{"compound": "bare RuAl(110)", "system": "Si atom (in C2H6Si; bonded to 2 C, and to 2 Ru of the surface) of reacted SiMe2Cl2 (split into C2H6Si (on Ru) and 2 × Cl (on Al and Ru)), coverage 1.00 per nm²", "method": "r²SCAN ΔSCF on r²SCAN+rVV10 geometries", "remark": "not checked against measurements; other products may be lower", "core-level Si 2p3/2 binding-energy shift (relative to Si bonded to 2 C and 2 Cl in gaseous SiMe2Cl2, after adding the adsorbate-free surface's work function) [eV]": -4.17, "initial-state part of the Si 2p3/2 shift (relative to Si bonded to 2 C and 2 Cl in gaseous SiMe2Cl2, after adding the adsorbate-free surface's work function) [eV]": -1.10, "final-state (screening) part of the Si 2p3/2 shift (relative to Si bonded to 2 C and 2 Cl in gaseous SiMe2Cl2, after adding the adsorbate-free surface's work function) [eV]": -3.07}
{"compound": "bare Mo(110) surface", "system": "Si atom (bonded to N and 3 C) of intact adsorbed SiMe3(NEt2), at a coverage of 0.89/nm²", "method": "r²SCAN ΔSCF on r²SCAN+rVV10 geometries", "remark": "not checked against measurements; the hole is probably overscreened in this small cell", "core-level Si 2p3/2 binding-energy shift (relative to Si bonded to N and 3 C in gaseous SiMe3(NEt2), after adding the adsorbate-free surface's work function) [eV]": 0.25, "final-state (screening) part of the Si 2p3/2 shift (relative to Si bonded to N and 3 C in gaseous SiMe3(NEt2), after adding the adsorbate-free surface's work function) [eV]": -1.76}
{"compound": "dehydrated amorphous SiO₂ with strained, exposed Si sites and 1.4 free OH/nm²", "system": "Si atom (bonded to 3 H and N) of intact adsorbed SiH3(NiPr2), at a coverage of 0.69/nm²", "method": "PBEsol ΔSCF on r²SCAN+rVV10 geometries", "remark": "not checked against measurements; one small patch, and a learned potential made the glass; the surface is metastable, as it has a lower form; at best metastable, as a reacted form is lower", "Si 2p3/2 binding energy shift relative to Si bonded to 3 H and N in gas-phase SiH₃(NiPr₂) [eV]": 0.85}
{"compound": "hydroxylated α-Al2O3(0001), with 15.3 bridging OH per nm²", "system": "Si atom (bonded to 2 H and 2 I, and to O of the surface) of intact adsorbed SiH2I2, coverage 0.73 per nm²", "method": "r²SCAN ΔSCF on r²SCAN+rVV10 geometries", "remark": "not checked against measurements", "Si 2p3/2 XPS chemical shift vs. Si bonded to 2 H and 2 I in SiH₂I₂ vapor [eV]": -2.13, "Si 2p3/2 core-level shift in the initial-state approximation, referenced to Si with 2 H and 2 I bonded neighbours in gaseous SiH₂I₂ [eV]": -1.27, "Si 2p3/2 binding energy shift due to final-state effects (reference: Si attached to 2 H and 2 I in an isolated SiH₂I₂ molecule) [eV]": -0.86}
{"compound": "hydroxylated monoclinic HfO₂(1̄11) surface (2.3 terminal OH/nm², 2.3 bridging OH/nm²)", "system": "Si atom (in Cl5Si2; bonded to 2 Cl and Si, and to 2 O of the surface) of the adsorbed product of the step O-H* + Si2Cl6 → O-Si(SiCl3)Cl2* + HCl (SiCl3 = trichlorosilyl), at a coverage of 0.76/nm²", "method": "HSE06 ΔSCF on r²SCAN+rVV10 geometries", "remark": "not checked against measurements; the product may have lower forms", "BE(Si 2p3/2) − BE(Si 2p3/2, Si bonded to 3 Cl and Si in Si₂Cl₆ gas) [eV]": -2.31}
{"compound": "bare Ru(0001) surface", "system": "Si atom (in H3NSi3; bonded to H and N, and to 3 Ru of the surface) of reacted trisilylamine (split into H6NSi3 (on Ru) and 3 × H (on Ru)), at a coverage of 0.99/nm²", "method": "PBEsol ΔSCF on r²SCAN+rVV10 geometries", "remark": "not checked against measurements; other products may be lower", "shift in Si 2p3/2 binding energy from that of Si bonded to 3 H and N in SiH₃(NSi₂H₆) vapor, after adding the surface's pre-adsorption work function [eV]": -1.89}
{"compound": "bare monoclinic ZrO2(-111)", "system": "Si atom (bonded to N and 3 C) of intact adsorbed SiMe3(NMe2), coverage 0.75 per nm²", "method": "PBEsol ΔSCF on r²SCAN+rVV10 geometries", "remark": "not checked against measurements", "Si 2p3/2 CLS (reference: Si bonded to N and 3 C in SiMe3(NMe2) vapor) [eV]": 0.22}
{"compound": "bare (010) surface of NiSi (space group Pnma, b < a and b < c)", "system": "Si atom (in H7NSi3; bonded to 2 H and N, and to Si and Ni of the surface) of reacted trisilylamine (split into H7NSi3 (on Ni and Si), H (on Si) and H (on Ni)), at a coverage of 0.89/nm²", "method": "r²SCAN ΔSCF on r²SCAN+rVV10 geometries", "remark": "not checked against measurements; the thin slab distorts; the surface is metastable, as it has a lower form; other products may be lower", "shift in Si 2p3/2 binding energy from that of Si bonded to 3 H and N in SiH₃(NSi₂H₆) vapor, after adding the surface's pre-adsorption work function [eV]": -1.77, "initial-state part of the Si 2p3/2 shift (relative to Si bonded to 3 H and N in gaseous SiH3(NSi2H6), after adding the adsorbate-free surface's work function) [eV]": 1.34, "final-state (screening) part of the Si 2p3/2 shift (relative to Si bonded to 3 H and N in gaseous SiH3(NSi2H6), after adding the adsorbate-free surface's work function) [eV]": -3.11}
{"compound": "bare Ir(111) surface", "system": "Si atom (in C4H13NSi2; bonded to N and 2 C, and to Ir of the surface; one of 2 alike) of reacted SiMe3(NHSiMe3) (split into C4H13NSi2 (on Ir) and 2 × CH3 (on Ir)), at a coverage of 0.98/nm²", "method": "RPBE ΔSCF on r²SCAN+rVV10 geometries", "remark": "not checked against measurements; other products may be lower", "core-level Si 2p3/2 binding-energy shift (relative to Si bonded to N and 3 C in gaseous SiMe3(NHSiMe3), after adding the adsorbate-free surface's work function) [eV]": -0.15}
{"compound": "bare Cu(111) surface", "system": "Si atom (bonded to 3 H and N, and to 2 Cu of the surface) of intact adsorbed SiH3(NiPr2), at a coverage of 1.14/nm²", "method": "RPBE ΔSCF on r²SCAN+rVV10 geometries", "remark": "not checked against measurements; at best metastable, as a reacted form is lower", "shift in Si 2p3/2 binding energy from that of Si bonded to 3 H and N in SiH₃(NiPr₂) vapor, after adding the surface's pre-adsorption work function [eV]": -1.27}
{"compound": "Si0.5Ge0.5(100)-(2×1), with one H on each dimer atom", "system": "Si atom (in Cl2Si; bonded to 2 Cl, and to Si and Ge of the surface) of reacted SiCl2 (inserted into a surface Ge-Si bond), coverage 0.82 per nm²", "method": "PBEsol ΔSCF on r²SCAN+rVV10 geometries", "remark": "not checked against measurements; one random arrangement of the alloy; other products may be lower", "ΔBE(Si 2p3/2) vs. gas-phase SiCl₂ (reference Si bonded to 2 Cl) [eV]": -3.38}
{"compound": "β-Si₃N₄(0001) (6.0 NH₂/nm², 6.0 NH/nm²)", "system": "Si atom (in Cl2Si; bonded to 2 Cl, and to 2 N of the surface) of the adsorbed product of the step N-H* + N-SiCl3* → (N)2SiCl2* + HCl (earlier: SiCl4 binds at N-H and loses Cl as HCl), at a coverage of 0.67/nm²", "method": "r²SCAN ΔSCF on r²SCAN+rVV10 geometries", "remark": "not checked against measurements; the product may have lower forms", "ΔBE(Si 2p3/2) vs. gas-phase SiCl₄ (reference Si bonded to 4 Cl) [eV]": -3.79, "initial-state contribution to the Si 2p3/2 core-level shift relative to Si bonded to 4 Cl in gas-phase SiCl₄ [eV]": -2.59, "Si 2p3/2 BE shift due to final-state effects, referenced to Si with 4 bonded Cl neighbors in SiCl₄ vapor [eV]": -1.20}
{"compound": "a-InGaZnO₄ with OH coverage of 6.9 nm⁻²", "system": "Si atom (in Cl5Si2; bonded to 3 Cl and Si) of reacted Si2Cl6 (split into Cl5Si2 (on O) and Cl (on Ga)), at a coverage of 0.86/nm²", "method": "PBEsol ΔSCF on r²SCAN+rVV10 geometries", "remark": "not checked against measurements; one small patch, and a learned potential made the glass; the surface is metastable, as it has a lower form; other products may be lower", "BE(Si 2p3/2) − BE(Si 2p3/2, Si bonded to 3 Cl and Si in Si₂Cl₆ gas) [eV]": -1.40}
{"compound": "bare Si(100) in the p(2×2) buckled-dimer reconstruction", "system": "Si atom (bonded to 3 Cl and Si, and to Si of the surface) of intact adsorbed Si2Cl6, at a coverage of 0.85/nm²", "method": "PBEsol ΔSCF on r²SCAN+rVV10 geometries", "remark": "not checked against measurements; at best metastable, as a reacted form is lower", "BE(Si 2p3/2) − BE(Si 2p3/2, Si bonded to 3 Cl and Si in Si₂Cl₆ gas) [eV]": -2.41}
{"compound": "bare NiAl(110)", "system": "Si atom (bonded to H and N, and to 2 Ni of the surface) of intact adsorbed SiH3(NMe2), coverage 1.08 per nm²", "method": "PBEsol ΔSCF on r²SCAN+rVV10 geometries", "remark": "not checked against measurements", "core-level Si 2p3/2 binding-energy shift (relative to Si bonded to 3 H and N in gaseous SiH3(NMe2), after adding the adsorbate-free surface's work function) [eV]": -1.18}
{"compound": "bare W(110) surface", "system": "Si atom (bonded to 2 H and N, and to 2 W of the surface; one of 2 alike) of intact adsorbed trisilylamine, at a coverage of 0.88/nm²", "method": "RPBE ΔSCF on r²SCAN+rVV10 geometries", "remark": "not checked against measurements; partly dissociated, with a bond stretched by over 18%; at best metastable, as a reacted form is lower", "shift in Si 2p3/2 binding energy from that of Si bonded to 3 H and N in SiH₃(NSi₂H₆) vapor, after adding the surface's pre-adsorption work function [eV]": -1.81}
{"compound": "clean InP(110) surface", "system": "Si atom (in C3H9Si; bonded to 3 C, and to P of the surface) of the adsorbed product of the step SiMe3(NMe2) → SiMe3* + NMe2*, at a coverage of 0.68/nm²", "method": "PBEsol ΔSCF on r²SCAN+rVV10 geometries", "remark": "not checked against measurements; the product may have lower forms", "Si 2p3/2 CLS (reference: Si bonded to N and 3 C in SiMe3(NMe2) vapor) [eV]": -0.74}
{"compound": "clean CoSi₂(111) with the surface stacking sequence Si/Co/Si", "system": "Si atom (bonded to 4 O, and to Co of the surface) of intact adsorbed Si(OEt)4, at a coverage of 0.91/nm²", "method": "r²SCAN ΔSCF on r²SCAN+rVV10 geometries", "remark": "not checked against measurements", "core-level Si 2p3/2 binding-energy shift (relative to Si bonded to 4 O in gaseous Si(OEt)4, after adding the adsorbate-free surface's work function) [eV]": 0.13, "initial-state part of the Si 2p3/2 shift (relative to Si bonded to 4 O in gaseous Si(OEt)4, after adding the adsorbate-free surface's work function) [eV]": 2.96, "final-state (screening) part of the Si 2p3/2 shift (relative to Si bonded to 4 O in gaseous Si(OEt)4, after adding the adsorbate-free surface's work function) [eV]": -2.83}